C in +2.4% strained Si(001) in the presence of Sb (Δμ = −0.48 eV) by r2SCAN → surface energy 0.770 J/m², clearing potential -1.13 eV, mean surface stress 0.0752 N/m, distance to a phase boundary 0.62 eV